First-principles data

Crystal & Space group & Case & Functional & ΔE_sub [eV] \\
\hline
WSiC2 & P63mc, No. 186 & boron substituting for carbon (4-fold site), 1 of 16 replaced & PET-OMat-S (machine-learned potential) & 0.58 \\